{"compound": "zinc thioaluminate", "space_group": "I4̄, No. 82", "system": "(110)-oriented surface, terminated by half a plane of AlS₂ over ZnAlS₂", "method": "r²SCAN", "surface energy γ [J/m²]": 0.84}
{"compound": "Cu₂NiO₃", "space_group": "Pmmn, No. 59", "system": "(100)-oriented surface, terminated by Cu₂NiO₃ over Cu₂NiO₃, from the bulk band edges", "method": "r2SCAN+U", "E_vac − E_VBM [eV]": 5.24}